According to r2SCAN with semicore states, a Zn atom (bonded to 4 O at 1.90 to 1.98 Å) in amorphous Ga-Zn mixed oxide with a molar Ga-to-Zn ratio of 1:5 (sample 6, generated by quenching, no defect introduced) (remark: such values missed their lab check; a learned potential made the glass) has a C_Q(⁶⁷Zn) of -17.8 MHz.

At the LAK on r2SCAN geometries level, a Zn atom (bonded to 4 O and 1 H; to 4 O without the defect; 1.81 Å from the defect) at interstitial H (charge -1; as H on metal; nearest metals In at 1.8 Å, Zn at 1.8 Å, Zn at 2.8 Å, Zn at 2.9 Å and Zn at 3.0 Å) in amorphous In-Zn mixed oxide with a molar In-to-Zn ratio of 1:5 (remark: such values missed their lab check; a learned potential made the glass; usually not the lowest form at this charge; the sign means little, as η is near 1) shows a C_Q(⁶⁷Zn) of -22.7 MHz.

At the HSE06 on r2SCAN geometries level, a Zn atom (bonded to 4 O; 3.38 Å from the defect) at an O vacancy (charge +2; the missing O was bonded to 1 Ga and 2 Zn; nearest metals Zn at 2.0 Å, Ga at 2.0 Å, Zn at 2.2 Å, Ga at 3.2 Å and Zn at 3.2 Å) in amorphous Ga-Zn mixed oxide with a molar Ga-to-Zn ratio of 1:2 (remark: such values missed their lab check; a learned potential made the glass; includes a lasting rearrangement of the glass) shows a C_Q(⁶⁷Zn) of 20.1 MHz.

At the HSE06 on r2SCAN geometries level, a Zn atom (bonded to 4 O; 3.21 Å from the defect) at interstitial H (charge -1; as a hydroxyl; nearest metals Zn at 2.4 Å, Zn at 2.4 Å, Zn at 2.6 Å, Zn at 2.7 Å and Zn at 3.2 Å) in amorphous Ga-Zn mixed oxide with a molar Ga-to-Zn ratio of 1:1 (remark: such values missed their lab check; a learned potential made the glass; metals trap two of the electrons; includes a lasting rearrangement of the glass; the sign means little, as η is near 1) shows a C_Q(⁶⁷Zn) of -8.1 MHz.

According to LAK on r2SCAN geometries, a Zn atom (bonded to 4 O; to 5 O without the defect; 3.53 Å from the defect) at interstitial H (charge -1; as a hydroxyl; nearest metals Zn at 2.7 Å, In at 2.7 Å, Zn at 2.8 Å, Zn at 3.1 Å and Zn at 3.1 Å) in amorphous In-Zn mixed oxide with a molar In-to-Zn ratio of 1:2 (remark: such values missed their lab check; a learned potential made the glass; it may ionize in a larger cell; metals trap two of the electrons, and in HSE06 such forms are almost never as stable as charge +1; includes a lasting rearrangement of the glass) has a C_Q(⁶⁷Zn) of -9.8 MHz.

At the LAK on r2SCAN geometries level, a Zn atom (bonded to 5 O; 3.99 Å from the defect) at an O vacancy (charge +2; the missing O was bonded to 2 Ga and 2 Zn; nearest metals Ga at 2.1 Å, Zn at 2.2 Å, Zn at 2.3 Å, Ga at 2.4 Å and In at 3.4 Å) in amorphous InGaZnO4 (cooled at 3 K/ps) (remark: such values missed their lab check; a learned potential made the glass) shows a C_Q(⁶⁷Zn) of -22.1 MHz.

At the LAK on r2SCAN geometries level, a Zn atom (bonded to 4 O at 1.93 to 2.05 Å) in amorphous In-Ga-Zn-O (In:Ga:Zn = 1:3:6) (sample 8, generated by quenching, no defect introduced) (remark: such values missed their lab check; a learned potential made the glass) shows a C_Q(⁶⁷Zn) of -18.1 MHz.

According to DFT-r2SCAN, a Zn atom (bonded to 4 O; 2.63 Å from the defect) at two interstitial H from a split H2 (charge 0; as one H on metal and a hydroxyl; the metals nearest to either H are Zn at 1.6 Å, Zn at 2.3 Å, Zn at 2.4 Å, Zn at 2.4 Å and Zn at 2.6 Å) in amorphous In-Zn mixed oxide with a molar In-to-Zn ratio of 1:3 (remark: such values missed their lab check; a learned potential made the glass) has a C_Q(⁶⁷Zn) of -14.2 MHz and a quadrupolar asymmetry parameter η<sub>Q</sub> of 0.41.

According to LAK on r2SCAN geometries, a Zn atom (bonded to 4 O; 2.36 Å from the defect) at interstitial H (charge +1; as a hydroxyl; nearest metals Zn at 2.4 Å, Zn at 2.5 Å, In at 2.5 Å, Ga at 2.7 Å and In at 2.7 Å) in amorphous In-Ga-Zn-O (In:Ga:Zn = 2:1:3) (remark: such values missed their lab check; a learned potential made the glass; includes a lasting rearrangement of the glass) has a C_Q(⁶⁷Zn) of -20.9 MHz.

At the r2SCAN with semicore states level, a Zn atom (bonded to 5 O at 2.02 to 2.12 Å) in amorphous In-Zn mixed oxide with a molar In-to-Zn ratio of 2:1 (sample 7, generated by quenching, no defect introduced) (remark: such values missed their lab check; a learned potential made the glass) shows a C_Q(⁶⁷Zn) of 18.9 MHz.

According to DFT-r2SCAN, a Zn atom (bonded to 4 O; 3.03 Å from the defect) at interstitial H (charge +1; as a hydroxyl; nearest metals Zn at 2.3 Å, Ga at 2.4 Å, Ga at 2.9 Å, Zn at 3.0 Å and Ga at 3.1 Å) in amorphous Ga-Zn mixed oxide with a molar Ga-to-Zn ratio of 2:1 (remark: such values missed their lab check; a learned potential made the glass; includes a lasting rearrangement of the glass) has a C_Q(⁶⁷Zn) of -25.4 MHz and a quadrupolar asymmetry parameter η<sub>Q</sub> of 0.58.

According to LAK on r2SCAN geometries, a Zn atom (bonded to 4 O at 1.90 to 2.07 Å) (the lower in coupling of 2 such) in amorphous In-Ga-Zn-O (In:Ga:Zn = 5:1:6) (sample 5, generated by quenching, no defect introduced) (remark: such values missed their lab check; a learned potential made the glass) has a C_Q(⁶⁷Zn) of -18.1 MHz.